Simulation summary

Q: What does RPBE at r²SCAN's lattice give for As on Te's site next to P on Te's site in zinc-blende CdTe (F-43m) (charge +2, C1 symmetry, local vibrational mode: the 3rd highest of 5 found about its light atoms) (remark: the defect has a further local mode, which wasn't calculated)?
A: The harmonic vibrational frequency (64-site supercell, single k-point) is 279 1/cm.

Task: estimate the RPBE//r²SCAN+rVV10 result for the etch step *WO + *Cl → WOCl(g) (the W is an adatom, and takes Cl from the terrace) on W(110) with 0.9×10¹⁴ Cl/cm² on its terrace (1.13 nm² slab cell) (remark: not checked against measurements; the open-shell product is less sure).
Answer: energy change on desorption of the gaseous product 5.30 eV

Task: estimate the transition-state theory with Eckart tunneling on r²SCAN-D4//ωB97X-D3(BJ) result for the gas-phase protolysis Pt(CH3)CpF2 + HF → PtCpF3 + CH4 (remark: the same calculation in ωB97M-V missed its lab check on rates).
Answer: log10 of the high-pressure-limit rate constant (cm³ molecule⁻¹ s⁻¹) at 100 °C -39.8, log10 of the high-pressure-limit rate constant (cm³ molecule⁻¹ s⁻¹) at 200 °C -34.0, log10 of the high-pressure-limit rate constant (cm³ molecule⁻¹ s⁻¹) at 300 °C -30.3 and log10 of the high-pressure-limit rate constant (cm³ molecule⁻¹ s⁻¹) at 400 °C -27.6

Q: What does r2SCAN give for H interstitial in amorphous In-Al-Zn-O (In:Al:Zn = 3:1:2) (-1 charge, hydroxyl H on an O linked to Zn at 2.07 Å and In at 2.21, 2.30 Å, next O at 2.25 Å from H) (remark: a learned potential made the glass; this method's wavenumbers just missed their lab check)?
A: The harmonic O–H bond-stretching wavenumber is 3675 1/cm, the oxygen–hydrogen bond length is 0.968 Å and the Bader charge of the hydrogen atom is 0.55 e.

Task: estimate the optB88-vdW on rev-vdW-DF2 geometries result for an ordered monolayer of the carboxylic acid C9H18O2 (R-COOH → RCOO* + ½ H2, R = octyl) on bare CoSi2(111), ending in a Si-Co-Si trilayer (5.47 molecules/nm², 2 per cell) (remark: not checked against measurements; includes a rearrangement of the surface).
Answer: energy of reaction per attached molecule starting from the unfunctionalised substrate and the gas (negative if downhill) -1.24 eV

Q: What does HSE06 give for interstitial Si near the interface of HfO2/SiO2 on Si(001) (2.6 Å into the amorphous SiO2 from interface 1, the upper (001) face of Si against SiO2, bonded to 2 O at charge +2, bonded to 1 O + 2 Si at charge -2) (remark: one site in one model; includes a wider rearrangement of the stack; the defect moves or rebonds away from this site; this method missed its lab check)?
A: The Hubbard U of the defect level, U_eff, with q = 0 as the middle charge state is 1.87 eV.

Q: What does r²SCAN+rVV10 give for the band of the bend of CH bonded to two C and Ru (mixed with the C-C stretch of CH bonded to two C and Ru; the 3rd highest in wavenumber of 4 such; 2 modes per cell) at the reacting site before the step O-H* + O-Ru(C5H5)* → (O)2Ru* + CpH (earlier: RuCp2 binds at O-H and loses Cp as CpH) on SiO$_{2}$ (amorphous, surface OH: 4.1 nm⁻²) (1.5 nm² per periodic cell) (remark: such values missed their lab check in r2SCAN+rVV10; one small patch, and a learned potential made the glass)?
A: The lowest harmonic frequency in the band is 999 1/cm, the harmonic wave number of the uppermost mode in the band is 1015 1/cm, the harmonic frequency ω seen with the IR field perpendicular to the surface plane is 1000 1/cm and the infrared absorption wavenumber (harmonic approx., in-plane field) is 1014 1/cm.

Q: What does r2SCAN give for an O atom (bonded to 3 In at 2.03 to 2.15 Å) in a-InZnO (In:Zn = 5:1) (undefected host, quenched structure no. 3) (remark: such values missed their lab check; a learned potential made the glass)?
A: The oxygen-17 quadrupolar coupling C_Q is 5.23 MHz and the asymmetry parameter η of the electric field gradient tensor is 0.26.

Task: estimate the PBEsol ΔSCF on r²SCAN+rVV10 geometries result for a Hf atom (bonded to 4 Cl, and to 2 F of the surface) of intact adsorbed HfCl4 on HfO$_{2}$ (amorphous, 6.7 surface F per nm²) (adsorbed at a surface density of 0.84 × 10¹⁴ per cm²) (remark: its lab check passed, but had no case like this; one small patch, and a learned potential made the glass; the surface is metastable, as it has a lower form; a bond of the surface opens; less sure for a transition metal in a compound).
Answer: Hf 4f7/2 BE shift from the substrate signal 0.86 eV

Q: What does RPBE on r²SCAN geometries give for dissolved Ag in Ni3Si (Pm-3m) (rich limits set by the pure elements or spontaneous vacancies, ignoring other compounds) (remark: not checked against measurements)?
A: The equilibrium interstitial diffusion activation energy Q in the Ni-rich limit, measured from its lowest-energy site is 4.56 eV and the equilibrium interstitial diffusion activation energy Q in the Si-rich limit, measured from its lowest-energy site is 4.82 eV.

Q: What does PBEsol ΔSCF on r²SCAN+rVV10 geometries give for a surface Si atom (bonded to 3 N, and to O of the adsorbate; 0.2 Å below the adsorbate-free surface's top heavy atom) beside intact adsorbed HCOOH on clean β-Si$_{3}$N$_{4}$(0001) surface (adsorbed at a surface density of 0.67 × 10¹⁴ per cm²) (remark: its lab check passed, but had no case like this; the surface is metastable, as it has a lower form; at best metastable, as a reacted form is lower)?
A: The Si 2p3/2 core-level binding energy (CLBE, from the surface's pre-adsorption vacuum level, aligned to one measured peak) is 106.53 eV and the Si 2p3/2 BE shift from the substrate signal is -0.20 eV.

Q: What does r2SCAN give for an O atom (neighbours Ga at 1.91 Å (which has 4 O), Ga at 1.92 Å (3 O), In at 2.24 Å (6 O); H at 2.28 Å; 1.93 Å from the defect) at an O vacancy with one H 3.7 Å away (charge 0; as H on metal; the missing O was bonded to 3 Ga; the metals nearest to the vacant site are Ga at 1.7 Å, In at 2.2 Å, In at 2.3 Å, In at 3.0 Å and Ga at 3.4 Å) in amorphous In-Ga oxide (In:Ga = 1:2) (remark: a learned potential made the glass; this form is never the stable one in HSE06)?
A: The atomic s spin population ρ$_{s}$ in the PAW sphere is 0.008 electrons and the p contribution to the atom's net spin in its projector augmented-wave (PAW) sphere is 0.060 electrons.

Task: estimate the CCSD(T)//ωB97X-D3(BJ) result for the gas-phase abstraction reaction of SiCl(CH$_{3}$)$_{3}$ with GeH$_{3}$ to give Si(CH$_{3}$)$_{3}$ and GeH$_{3}$Cl.
Answer: heat of reaction ΔH at 298 K 84.6 kJ/mol

Q: What does HSE06 on r²SCAN geometries give for an In atom (neighbours O at 2.12, 2.14, 2.15, 2.17 and 2.24 Å; H at 2.07 Å; nearest metal In at 3.18 Å; 2.07 Å from the defect) at an O vacancy holding two H (charge +2; as one H on metal and a hydroxyl; the missing O was bonded to 3 In; nearest metals In at 2.1 Å, In at 2.1 Å, In at 2.2 Å, In at 3.0 Å and In at 3.5 Å) in amorphous mixed oxide of indium, gallium and zinc in the atomic proportions 4:1:1 (remark: such values missed their lab check, which had only other elements; a learned potential made the glass; the structure isn't a minimum in HSE06; the sign means little, as η is near 1)?
A: The ¹¹⁵In C_Q is -111 MHz and the asymmetry parameter η of the electric field gradient tensor is 0.99.

Q: What does B2GP-PLYP-D3(BJ)//ωB97X-D3(BJ) give for the gas-phase dissociative electron attachment e⁻ + NbCl4(NEtMe) → NbCl3(NEtMe) + Cl⁻ (remark: not checked against measurements)?
A: The minimum energy thermochemically required for the reaction at 0 K is -0.33 eV.

Q: What does r2SCAN give for interstitial Cr in a-SiN:H with 20 at.% H (charge state +2, ground-state site in each structural model, averaged over models) (remark: the glass is a bond-switching model; the guest binds to a flaw of the glass in some cells)?
A: The Q$_{B}$(Cr) is 1.32 e and the total spin moment M$_{tot}$ is 4 Bohr magnetons.

Task: estimate the r²SCAN with HSE06 band edges result for an interstitial Pd atom (Pd$_{\mathrm{i}}$) in C-type La$_{2}$O$_{3}$ (remark: a lower state may be missing; less sure for a partly filled d or f shell; r2SCAN misplaces the host's 4f levels; the host's gap may be too narrow).
Answer: E(2+/0) - E$_{VBM}$ 2.06 eV and E$_{CBM}$ - E(2+/0) 2.87 eV

Q: What does ωB97X-D3(BJ) give for the product complex of the gas-phase ligand exchange SiBr3CH3 + Al(CH3)3 → SiBr2(CH3)2 + Al(CH3)2Br (singlet)?
A: The entropy difference ΔS vs. free reactants (298 K, 1 bar) is -166.6 J/(mol K), the r_Br–Al (extra reactant–reactant bond) is 2.66 Å, the Br-Al Mayer bond order (extra bond between the reactants) is 0.36 and the Hirshfeld partial charge summed over the first reactant's atoms is 0.01 e.

Task: estimate the optB88-vdW//rev-vdW-DF2 result for Rh(C$_{2}$H$_{4}$)$_{2}$(acetylacetonate) adsorbed on the Rh(211) surface pre-covered by 7.9 NH species per nm² (1.78 nm² cell, acac: acetylacetonate) (remark: the same calculation in rev-vdW-DF2 missed its lab check on clean surfaces; it binds differently on the clean surface).
Answer: change in E$_{ads}$ with respect to the pristine surface (positive = less strongly bound) 1.31 eV

Q: What does PBE0-D3(BJ) on r²SCAN+rVV10 geometries give for one Kr atom in La$_{2}$Si$_{2}$O$_{7}$ (amorphous) (remark: not checked against measurements; a learned potential made the glass; in some cells a lower path may be missing, or the top is approximate, as no saddle converged, or what the saddle joins is unconfirmed, or one of the path's saddles is unconfirmed, so the barrier may be too low, or the energy may include a settling of the glass, or the gas only turns or shifts at the saddle)?
A: The 5-cell median of the bottleneck energy on the easiest permeation path through the glass, relative to the permeant in vacuum is 3.43 eV.

Task: estimate the rev-vdW-DF2//r²SCAN+rVV10 result for the reaction Cu* + Cl* + HBr(g) → Cu vacancy + CuBr(g) + HCl(g) at a top Cu atom (originally bonded to 3 Cl) on (110) surface of CuCl (1.60 nm² slab cell) (remark: r2SCAN+rVV10 missed its lab check on which materials etch; the whole slab distorted, so it may not be the real surface).
Answer: overall reaction energy per removed atom 2.35 eV

Task: estimate the r2SCAN result for a Sc atom occupying an Al lattice site (Sc$_{\mathrm{Al}}$) in Mo$_{3}$Al (Pm$\bar{3}$n, #223) (remark: not checked against measurements).
Answer: dissolution energy of Sc with elemental bulk Sc and Al as reference states 1.86 eV

Task: estimate the PBEsol result for interstitial vanadium diffusion in CaF$_{2}$ (Fm$\bar{3}$m, #225) (path: the lowest for long-range travel, charge +2) (remark: depends on the cell's size; the supercell may bias an open shell's anisotropy; not checked against measurements).
Answer: lowest principal value of the elastic dipole difference, saddle point minus orientation-averaged ground state (positive = expansive) 0.3 eV, middle eigenvalue of ΔP = P$_{saddle}$ − ⟨P$_{ground}$ state⟩, with ⟨ ⟩ the average over orientations (positive for lattice expansion) 5.3 eV and largest eigenvalue of ΔP$_{ij}$ = P$_{ij}$(saddle) − ⟨P$_{ij}$(ground state)⟩ averaged over orientations (positive for lattice expansion) 15.1 eV

Q: What does LDA on r²SCAN+rVV10 geometries give for the (010) 180° domain wall in orthorhombic Pca21 ZrO$_{2}$ (reversed tetragonal pattern, in-register polar layers, locally Pbca, under +1% biaxial strain across the polar axis) (remark: not checked against measurements)?
A: The σ$_{DW}$ is -11.4 mJ/m².